KMnP3O9 (P-6c2): calculated and measured properties

Lattice constant c
- calculated, PBE+U: 10.14 Å
- lab: 9.958 Å (benitoite type)

Lattice constant a
- calculated, PBE+U: 6.805 Å
- lab: 6.686 Å (benitoite type)